ErFeGa5 (P4/mmm) was studied in HSE06 hybrid DFT, where its electronic density of states near the Fermi level (within about 0.2 eV) equals 0.276 states/eV per atom, its spin polarization around the Fermi energy equals -11.45 % and its maximum atom-resolved spin moment equals 2.986 μ_B.

Within optPBE-vdW, CuAuInAlTe4 (I-4) (-1.6% biaxial strain in the (110) plane) is found to have an average volume per atom of 30.9 A^3/atom.

Co7PdNi2 (P3m1) was studied in SevenNet-l3i5 (machine-learned potential), where its average volume per atom equals 11.5 A^3/atom.

BaRhPb3 (I4mm) was studied in r2SCAN meta-GGA, where its elastic stiffness c33 equals 84.65 GPa, its elastic stiffness c44 equals 17.83 GPa, its Poisson's ratio (Hill) equals 0.326, its longitudinal wave speed cL in a polycrystal equals 2.965 km/s, its transverse sound velocity vt of the polycrystalline aggregate equals 1.508 km/s and its elastic-constant Debye temperature TD equals 163.3 K.

Within MEAM (force field), Co3Al4 (I4/mmm) (+1.5% biaxial strain in the (001) plane) (remark: doubtful: it relaxed to a cell whose proportions differ from the given one's by over 8%) is found to have an energy difference ΔE with respect to the unstrained lattice of 4.019 meV atom⁻¹ and a mean in-plane stress (negative in compression) of 3.369 GPa.

HfPd4Sn3 (R-3m) (on the lattice of HfPd4Al3) was studied in DFT (PBEsol), where its electronic density of states near the Fermi level (within about 0.2 eV) equals 0.374 states/eV per atom.

RuCu3Al (I4mm) was studied in DFT (PBEsol), where its minimum optical phonon frequency ω_min at the Γ point (imaginary modes negative) equals 148.4 1/cm.

KSrGeO3F (P-6m2) was studied in GW (G0W0@PBE), where its calculated direct band gap equals 5.183 eV.

Sn2GeSe3 (C2/m) (C2/m order) was studied in DFT (PBEsol), where its calculated energy band gap equals 0.00 eV.

Within SCAN, Ta3ZrW2C3 (P3m1) (remark: doubtful: it includes the strain energy of another functional's geometry) is found to have a formation energy from the elements of -0.40 eV per atom.

Mg2Zn4SeTe5 (P3m1) was studied in DFT (PBEsol), where its harmonic average of the effective mass of holes over crystal directions equals 0.257 m0.

BaSrMgS2I2 (Cmcm) was studied in PET-OMat-S (machine-learned potential), where its transverse sound velocity vt of the polycrystalline aggregate equals 1.916 km/s and its elastic-constant Debye temperature TD equals 201.0 K.

Within DSH, BaIn2SnO6 (R-3) is found to have a calculated energy band gap of 5.43 eV.

Within TM, Sr3Ta2TiO9 (P-3m1) is found to have an average volume per atom of 12.9 A^3/atom.

β-MnB (+1.5% uniaxial strain along [010], other dimensions held) was studied in DFT (PBEsol), where its total magnetic moment per atom equals 0.89 μB per atom. Experiment gives unstrained MnB (Pnma) a saturation moment per atom of 0.96 μB (extrapolated to 0 K).

Within HSE06 hybrid DFT, Ga2O3 (P63/mmc) is found to have an elastic stiffness c33 of 348.9 GPa, an elastic stiffness c44 of 103.7 GPa, a Poisson's ratio (Hill) of 0.326, a longitudinal wave speed cL in a polycrystal of 7.359 km/s, a transverse sound velocity vt of the polycrystalline aggregate of 3.743 km/s and an elastic-constant Debye temperature TD of 576.1 K. Experimentally, Ga2O3 (C2/m) has a Debye temperature of 738 K. Experimentally, Ga2O3 (β, C2/m) has a Poisson's ratio of 0.295 (Voigt average from measured single-crystal stiffnesses).